Simulation summary

PBEsol gives a neutral Ta vacancy (6-fold site) in HfTa3C2 (space group P63/mmc) (48-atom cell) a density of states within about 0.4 eV of the Fermi energy of 0.626 states/eV per atom.
HSE06 predicts that Ti substituting for Cr in Cr2B (space group I4/mcm) (1 in 16) has an energy of substitution of -1.23 eV.
PBEsol predicts that InSnSb2 (space group R-3m, No. 166) has a density of states within about 0.4 eV of the Fermi energy of 0.504 states/eV per atom.
r2SCAN+SOC gives CaAu4Ag2 (101) (space group I4/mmm, No. 139) (4.3 Å slab) (remark: doubtful: it includes the strain energy of another functional's geometry) a γ_surf of 1.04 J m-2.